Fm-3m Ar(111) on P-6m2 GaSe(0001) / r2SCAN+rVV10 with HSE06 band edges / valence band step from GaSe to Ar -5.59 eV / conduction band step from GaSe to Ar 3.04 eV
P41212 TeO2(101) with a F-43m ErAuSn(100) overlayer / r2SCAN+rVV10 with HSE06 band edges (remark: 4f levels left out) / valence band step from TeO2 to ErAuSn 2.41 eV / conduction band step from TeO2 to ErAuSn -1.69 eV
P63/mmc WS2(0001) with an I-42m Ag2ZnSnS4(001) overlayer / r2SCAN+rVV10 with HSE06 band edges / valence band step from WS2 to Ag2ZnSnS4 0.33 eV / conduction band step from WS2 to Ag2ZnSnS4 0.16 eV
Pnma Sn2S3(101) on Fd-3m Si(110) / r2SCAN+rVV10 with HSE06 band edges / valence band step from Si to Sn2S3 -0.48 eV / conduction band step from Si to Sn2S3 -0.38 eV
Ama2 Sr2GeSe4(100) with an I4/mmm Ca2ZnN2(001) overlayer / r2SCAN+rVV10 with HSE06 band edges / valence band step from Sr2GeSe4 to Ca2ZnN2 2.02 eV / conduction band step from Sr2GeSe4 to Ca2ZnN2 0.98 eV
I-42d SiO2(001) on Pm-3m RbCaF3(100) / r2SCAN+rVV10 with HSE06 band edges / valence band step from RbCaF3 to SiO2 -0.19 eV / conduction band step from RbCaF3 to SiO2 -1.08 eV
I-42d AgInS2(101) with a P63mc InN(11-20) overlayer / r2SCAN+rVV10 with HSE06 band edges / valence band step from AgInS2 to InN -0.17 eV / conduction band step from AgInS2 to InN -0.94 eV
P42/mnm GeO2(100) with a Fm-3m Cs2ZrCl6(110) overlayer / r2SCAN+rVV10 with HSE06 band edges / valence band step from GeO2 to Cs2ZrCl6 1.44 eV / conduction band step from GeO2 to Cs2ZrCl6 2.62 eV